Computed values

1. gallium on the arsenic site near the Al2O3/In0.5Ga0.5As(110) interface, 5.1 Å into the In0.5Ga0.5As from interface 1, the upper (110) face of In0.5Ga0.5As against Al2O3, at a site bonded to 2 Ga + 2 In: HSE06 (remark: one site in one model; one charge is only metastable; this method missed its lab check; includes rebonding) vertical transition level relative to the valence band maximum of In0.5Ga0.5As, q = +2 → +1 0.06 eV, structural relaxation energy after vertical charging, q = +2 to q = +1 0.33 eV, mass-weighted displacement ΔQ between charge states +2 and +1 4.5 amu^½ Å